Computed values

[r²SCAN+rVV10 + spin-orbit coupling] monolayer 1T-HfS2 (free-standing) containing CH_S (remark: depends on the cell's size; one charge is never the lowest in HSE06 (negative U); such values missed their lab check): (0/-1) level relative to the valence band maximum = 0.24 eV, (0/-1) level's depth below the conduction band minimum = 1.33 eV, (0/-1) transition level referenced to vacuum = -6.41 eV
[transition-state theory on optB88-vdW//r²SCAN+rVV10 (no better than guessing on published processes)] TiN(111) bearing a full monolayer of O on the next N sites, one third of them capped with H, vs. amorphous HfO2 at 6.7 OH/nm², initial uptake of tetrakis(dimethylamido)hafnium after the inhibitor butylphosphonic acid (100 Pa; a full layer wherever it stays), p_precursor = 10 Pa (remark: r2SCAN+rVV10 missed its lab check on sticking probabilities; first steps on ideal surfaces, not a film's selectivity; one patch of a glass that a learned potential made; this approach missed its lab check on selectivity; uptake on HfO2 is rough; uptake on oxidised TiN is rough): log₁₀(r(oxidised TiN)/r(HfO2)), T = 150 °C = 5.1, log₁₀(r(oxidised TiN)/r(HfO2)), T = 250 °C = 6.4, log₁₀(r(oxidised TiN)/r(HfO2)), T = 350 °C = 7.2
[B2GP-PLYP-D3(BJ)//ωB97X-D3(BJ)] gaseous MoCl2Br3⁻, triplet, anion of: tribromodichloromolybdenum (remark: the singlet is spin-contaminated, so the true gap is probably about twice this): singlet energy relative to the triplet (without ZPE) = 0.36 eV
[r²SCAN ΔSCF on r²SCAN+rVV10 geometries] unpassivated silicon (100) in the p(2×2) tilted-dimer structure, surface Si atom (bonded to 3 Si, and to Cl of the adsorbate; 0.3 Å below the adsorbate-free surface's top heavy atom) beside the adsorbed product of the step SiMe3Cl → SiMe3* + Cl*, adsorbate coverage of 0.85 per nm² (remark: its lab check passed, but had no case like this; the product may have lower forms): Si 2p3/2 core ionization energy (relative to the vacuum level of the surface with no adsorbate, calibrated using one experimental peak) = 105.06 eV, Si 2p3/2 core-level shift with respect to the substrate line = 0.81 eV, Si 2p3/2 initial-state shift vs. the substrate line = 0.61 eV, Si 2p3/2 final-state shift vs. the substrate line = 0.20 eV
[r²SCAN+rVV10//rev-vdW-DF2] Ta(CH3)3Cl adsorbed on the Al-terminated Al3Ta(110) surface (remark: the same calculation in rev-vdW-DF2 missed its lab check): reaction energy to form it from solid tantalum and gaseous CH4, HCl and H2 = 0.03 eV
[r²SCAN+rVV10] reconstruction of the fluorinated rutile TiO2 (110) facet with terminally bound and bridging F atoms, after HF adsorption (7.0 molecules nm⁻²), A = 1.15 nm² per surface cell (remark: a rebuilt layer, which a real surface needn't reach; sensitive to the slab's thickness): ⟨q_Bader⟩ before modification, surface O sites taking up 1 added H = -1.11 e, mean net atomic charge (Bader) after modification, surface O with 1 added H neighbours = -1.24 e, average initial length of the O–Ti back bonds left unbroken by the modification, for surface O atoms that bond to 1 added H = 1.891 Å, final mean length of surviving O–Ti back bonds at surface O coordinated by 1 added H = 2.006 Å
[r²SCAN+rVV10] 4H-SiC(0001) surface with each topmost Si atom capped by one OH, etch step (*C)3Si(OH) + HCl(g) → (*C)3SiCl + H2O(g) (HCl replacing OH), 0.98 nm² slab model (remark: on the hexagonally stacked one of this polytype's two terraces; the saddle may be that of another motion; charges from the smooth valence density): transition-state Bader charge q of the reacting silicon atom = 2.65 e, transition-state Bader charge q of the reacting oxygen atom = -1.33 e, transition-state Bader charge q of the reacting chlorine atom = -0.72 e, transition-state Bader charge q of the reacting hydrogen atom = 0.66 e
[HSE06 at r²SCAN's lattice] bixbyite In2O3 (space group Ia-3), P on In's site, charge +2, C2 symmetry, local vibrational mode: the highest of 4 (remark: its lab check passed, but had no case like this): harm. freq. = 994 cm^-1
[r²SCAN+rVV10] bare Ru(0001), reaction HfCl4 → HfCl3* + Cl* at a full inhibitor layer of 1,2,4-triazole (bound by triazole → C2H3N3*; 3.8 per nm²), 1.57 nm² cell (remark: an unconfirmed saddle; the inhibitors move aside, over an unknown barrier): reacting Hf–Cl bond distance at the saddle point = 3.58 Å, reacting Hf–Ru bond distance at the saddle point = 4.43 Å, reacting Cl–Ru bond distance at the saddle point = 2.39 Å
[B3LYP-D4/C-PCM with no outer waters] MoCl3(OH)2(H2O)⁻ (aq), octahedral coordination, spin triplet: r(O–H) for the most positive H = 0.972 Å, zero-point energy correction = 143.9 kJ mol⁻¹, Mo coordination number = 6
[HSE06 ΔSCF on r²SCAN geometries] amorphous indium gallium zinc oxide with an atomic ratio of In:Ga:Zn = 4:2:3, In atom (with a share of the trapped electrons; neighbours O at 2.06, 2.11, 2.22 and 2.36 Å; nearest metal In at 2.72 Å; 3.79 Å from the defect) at interstitial H (charge -1; as a hydroxyl; nearest metals Zn at 2.4 Å, Ga at 2.5 Å, Zn at 3.0 Å, In at 3.2 Å and Ga at 3.3 Å) (remark: not checked against measurements; a learned potential made the glass; it may ionize in a larger cell; metals trap two of the electrons, and in HSE06 such forms are almost never as stable as charge +1; includes a lasting rearrangement of the glass; without the cell's charged background, about 0.2 eV higher per unit of positive charge): In 3d core-level binding energy shift relative to the In average in the defect-free film = -0.53 eV
[HISS] regular Hf-O bond near the a-HfO2/a-In3GaZn2O8 interface, 1.7 Å into the amorphous HfO2 from interface 1, total charge 0, reaction: among the atoms of Hf-O + H2, a step that breaks Zn-O and H-H and forms In-H, Zn-O and O-H (remark: one path at one site in one model; a more direct path may be much lower; not checked against measurements): E_a,fwd = 0.44 eV, reverse energy barrier = 0.67 eV
[r²SCAN+rVV10] free-standing (101) slab of tetragonal (P42/nmc) Hf0.5Zr0.5O2 with 5 cation layers, indexed with a = 3.6 Å, b = 3.6 Å, c = 5.2 Å, alternating Hf/Zr layers, coverage of 4 H2O per 45 Å² surface cell on each side (remark: not checked against measurements; it may have no barrier to the lower form; sensitive to the arrangement of H; only metastable): average net cation charge from Bader analysis in cation layer 1, counted from the termination with the higher vacuum level = 2.68 e, average net cation charge from Bader analysis in cation layer 2, counted from the termination with the higher vacuum level = 2.68 e, average net cation charge from Bader analysis in cation layer 3, counted from the termination with the higher vacuum level = 2.68 e, average net cation charge from Bader analysis in cation layer 4, counted from the termination with the higher vacuum level = 2.68 e, average net cation charge from Bader analysis in cation layer 5, counted from the termination with the higher vacuum level = 2.68 e
[r²SCAN-D4//ωB97X-D3(BJ)] reactant complex of the gas-phase ligand exchange Ni(tmeda)Cl2 + AlH3 → NiH(tmeda)Cl + AlH2Cl, triplet; tmeda: tetramethylethylenediamine (remark: not checked against measurements): ΔH_298 with respect to the isolated reactants = -101.2 kJ mol⁻¹
[transition-state theory on RPBE//r²SCAN+rVV10] β-Si3N4(0001) surface with 6.0 NH2 and 6.0 NH groups per nm², etch step (*N)2(*NH)SiF + FNO(g) → (*N)2SiF2 + *NH(NO) (FNO breaking the Si-N back bond (to *NH)), A = 1.50 nm² per surface cell (remark: r2SCAN+rVV10 missed its lab check on barriers; a lower path may exist): log10(rate/s⁻¹) per free site, from the gas at 1 Torr and 25 °C = -37.7, log10(rate/s⁻¹) per free site, from the gas at 1 Torr and 250 °C = -21.5, log10(rate/s⁻¹) per free site, from the gas at 1 Torr and 600 °C = -12.7
[r²SCAN+rVV10] lone gallium adatom on suspended monolayer 1H-MoS2 with one Mo and three of its coordinating S atoms missing, cut from the upper surface, adsorption geometry, approach from the underside (remark: this method missed its lab check): height above the mid-plane of the sheet = -2.72 Å
[r²SCAN-D4/SMD//B3LYP-D4 with no outer waters] aqueous conversion of [Co(C5H7O2)(H2O)4]²⁺ (octahedral, quintet, ligand bound by 2 carbonyl O) to [Co(C5H7O2)(H2O)4]²⁺ (octahedral, singlet, ligand bound by 2 carbonyl O), ligand, in any protonation state: acetylacetonate (remark: not checked against measurements; a ligand is largely a radical, so the oxidation state is only formal): ΔG⦵ at 25 °C = -36.1 kJ mol⁻¹
[r²SCAN+rVV10] (2×2) phase of fcc-site O on Ir(111) at 1/4 ML coverage, surface Ir atom (bonded to O and 9 Ir, and to O of the adsorbate; 1.1 Å below the adsorbate-free surface's top heavy atom; one of 2 alike) beside reacted H2O2 (split into 2 × OH (on Ir)), adsorbate coverage of 0.98 per nm² (remark: other products may be lower): Ir–O bond length = 2.04 Å, minimum bond distance r_min(Ir–Ir) = 2.57 Å, length of the longest iridium–iridium bond = 2.92 Å, r(Ir_surf–O_ads) = 2.08 Å
[scalar-relativistic r²SCAN] pair of neutral C and O atoms in vacuum, lowest-energy state found, separate α and β spatial orbitals: expectation value of S² at a separation of 0.05 Å = 2.02, expectation value of S² at a separation of 0.07 Å = 0.00, expectation value of S² at a separation of 0.1 Å = 0.00, expectation value of S² at a separation of 0.125 Å = 0.00, expectation value of S² at a separation of 0.15 Å = 0.00, expectation value of S² at a separation of 0.2 Å = 0.00
[r²SCAN+rVV10] AlMe3 adsorbed on α-cristobalite SiO2(101) with 4.9 NH2 per nm², intact molecule, surface coverage 0.61 nm^-2 (remark: the surface is metastable, as it has a lower form): d_min(Al_ads-N_surf) = 2.04 Å, largest Al-C bond length change, adsorbed minus free molecule = 0.040 Å
[HSE06 ΔSCF on r²SCAN+rVV10 geometries] a-Al2O3 functionalized with OH at 7.2 groups/nm², surface Al atom (bonded to 5 O, and to F of the adsorbate; 3.5 Å below the adsorbate-free surface's top heavy atom) beside reacted XeF2 (split into Xe (with no bond to the surface) and 2 × F (on Al)), adsorbate coverage of 0.90 per nm² (remark: its lab check passed, but had no case like this; one small patch, and a learned potential made the glass; the surface is metastable, as it has a lower form; its calibration, in a metal, may not carry over; other products may be lower): Al 2p3/2 core ionization energy (relative to the vacuum level of the surface with no adsorbate, calibrated using one experimental peak) = 79.10 eV
[HSE06] Mg and Zr co-doped wurtzite AlN (12.5% and 12.5% of cation sites, respectively), zero pressure, one Al36Mg6Zr6N48 SQS (remark: the same calculation in r2SCAN+rVV10 missed its lab check): ε_∞,⊥ = 4.58, electronic contribution-only relative permittivity ε_∞,33, 3 ∥ c = 4.81
[scalar-relativistic CCSD(T)] pair of neutral Ne and Ba atoms in vacuum, zero of energy at infinitely separated atoms, lowest electronic state obtained (remark: not checked against measurements): energy relative to the separated atoms at R = 1.2 Å = 42.03 eV, energy relative to the separated atoms at R = 1.3 Å = 29.39 eV, energy relative to the separated atoms at R = 1.4 Å = 20.82 eV, energy relative to the separated atoms at R = 1.5 Å = 14.77 eV, energy relative to the separated atoms at R = 1.6 Å = 10.42 eV, energy relative to the separated atoms at R = 1.8 Å = 5.071 eV
[ωB97M-V without VV10//ωB97X-D3(BJ)] gaseous SnEt, name: ethyltin: dipole moment = 0.46 D
[LDA] layered hexagonal (held flat) GaN with Sb on 8.33% of the cation sites, stress-free, one quasi-random Ga44Sb4N48 cell (remark: not checked against measurements): a-axis lattice constant = 3.345 Å, c lattice parameter = 4.688 Å
[r²SCAN+rVV10//rev-vdW-DF2] the reaction (Cp)* → CHCHCHCHCH* on Ni(111) (remark: the same calculation in rev-vdW-DF2 missed its lab check): forward activation barrier from the adsorbed reactant = 0.91 eV
[rev-vdW-DF2] pyrrole adsorbed on bare Cu(111), intact molecule, surface coverage 1.14 nm^-2 (remark: the same calculation in r2SCAN+rVV10 missed its lab check): binding energy to the surface (negative if bound) = -0.67 eV
[r²SCAN with HSE06 band edges] rocksalt MgO, Pt substituting for Mg, atoms exchanged with reservoirs of the pure elements (remark: not checked against measurements): defect formation enthalpy with the Fermi energy at midgap = 7.46 eV, lowest-formation-energy charge state at midgap = 1 e
[r²SCAN-D4//PBE0-D3(BJ)] gas-phase reaction AlMe2(SMe) → AlMe2 + SMe (remark: not checked against measurements): bond-breaking enthalpy at 298 K = 367.3 kJ mol⁻¹
[r²SCAN] monoclinic Ge2Re (space group C2/m), relaxed using the r2SCAN functional, b the shortest axis and a the longest: ρ_0λ from the directionally averaged conductivity in the constant-mean-free-path approximation = 37.2 ×10⁻¹⁶ Ω m²
[r²SCAN] Σ = 21 (4-21) symmetrical tilt boundary about [11-2] in f.c.c. gold: largest interstitial void radius, measured to the nearest nucleus = 2.36 Å
[r²SCAN] KCu4Sb2 (space group R-3m), r2SCAN structure: ρλ along the a axis at constant λ = 15.3 ×10⁻¹⁶ Ω m², resistivity–mean free path product for transport along c, constant-λ approximation = 2820 ×10⁻¹⁶ Ω m², ρ_0λ from the directionally averaged conductivity in the constant-mean-free-path approximation = 22.8 ×10⁻¹⁶ Ω m²